{"compound": "Ru(0001) (clean) vs. a-SiO2 (4.1 OH nm⁻²)", "system": "initial uptake of (benzene)(1,3-cyclohexadiene)ruthenium after the inhibitor aniline (100 Pa; a layer with a one-molecule gap in each cell wherever it stays), precursor supplied at 10 Pa", "method": "transition-state theory on optB88-vdW//r2SCAN+rVV10 (no better than guessing on published processes)", "remark": "r2SCAN+rVV10 missed its lab check on sticking probabilities; first steps on ideal surfaces, not a film's selectivity; one patch of a glass that a learned potential made; the limits are for a further step that takes 1 s or no time; the slab has a lower form; this approach missed its lab check on selectivity; uptake on Ru(0001) may be too high; uptake on SiO2 may be too low", "lower limit of log10 of the uptake rate on Ru(0001) over that on SiO2 (150 °C)": 0.0, "lower limit of log10 of the uptake rate on Ru(0001) over that on SiO2 (250 °C)": 0.6, "lower limit of log10 of the uptake rate on Ru(0001) over that on SiO2 (350 °C)": 1.3, "upper limit of log10 of the uptake rate on Ru(0001) over that on SiO2 (150 °C)": 1.1, "upper limit of log10 of the uptake rate on Ru(0001) over that on SiO2 (250 °C)": 4.5, "upper limit of log10 of the uptake rate on Ru(0001) over that on SiO2 (350 °C)": 6.9}